First-principles data

Task: estimate the DFT (PBEsol) result for NpP (Pm-3m).
Answer: average DOS within approximately ±0.2 eV of the Fermi level 1.965 states/eV per atom, ⟨vF⟩ 1.701 10⁵ m/s, degree of spin polarisation around EF 84.40 %, G_Hill 29.81 GPa, VRH-averaged elastic modulus E 82.56 GPa and maximum local spin moment 3.663 μ_B
Measurements on NpP (NaCl type, Fm-3m) find an ordered moment of 1.8 μB (for Np, smaller of two moments in 3+3- structure).

Task: estimate the SevenNet-l3i5 (machine-learned potential) result for Cd4ZnSe3STe (C2) (Imm2 order with 40% unlike pairs).
Answer: cell volume per atom 29 Å³ per atom